formula & space group & case & method & remark & result & lab value \\
\hline
WC-type molybdenum phosphide & - & -1.5% biaxial strain in the (0001) plane, other dimensions held & PBE & - & density of states within about 0.2 eV of the Fermi level 0.369 states/eV per atom; mean Fermi velocity 6.515 10⁵ m/s; energy relative to the unstrained cell 9.736 meV/atom; mean in-plane stress, positive in tension -7.428 GPa & - \\
hexagonal ZnS (zinc(II) sulfide) & P6$_{3}$mc, no. 186 & +0.75% uniaxial strain along [0001] & PBEsol & - & mean electron effective mass 0.17 m_e & unstrained ZnS (hexagonal (C6v)): electron mass = 0.28 m_e (single crystal) \\
Cr2O3S3 & C2/m & on the lattice of Mo2O3S3 & PBEsol & doubtful: the average over energy may be far from the value at the Fermi level itself, and can even change the other way & density of states within about 0.2 eV of the Fermi level 0.582 states/eV per atom & - \\
B3 aluminium phosphide & - & +0.8% biaxial strain in the (001) plane & GFN1-xTB (tight binding) & without LO-TO splitting & highest zone-center phonon frequency 364 cm-1 & unstrained AlP (zincblende, F-43m): zone-centre TO phonon = 54.5 meV \\
LiAg2 & P6/mmm & - & PET-OMat-S (machine-learned potential) & - & volume 18 Å³/atom & - \\
orthorhombic SbCoO$_{3}$ & Pnma, no. 62 & - & r2SCAN & - & theoretical gap between filled and empty bands at the mesh's k-points, which can be wider than the band gap (0 if under 0.1 eV) 0.00 eV & - \\
cubic ZrCl (zirconium monochloride) & F-43m, no. 216 & - & PBE+D3(BJ) & doubtful & mean Fermi velocity 3.435 10⁵ m/s & - \\
cubic AcH$_{2}$ (actinium dihydride) & Fm-3m, no. 225 & -1.5% uniaxial strain along [111] & LDA+SOC & - & volume 16 Å³/atom & - \\